Calculated properties

alpha-Al2O3 (R-3c), technetium-on-aluminum substitution, q = +1, S = 3/2, approximately C3 symmetry; DD-PBE0 on HSE06 geometries; total spin population on the Al atoms 0.04 electrons; total spin population on the O atoms 0.54 electrons; total spin population on the Tc atoms 2.41 electrons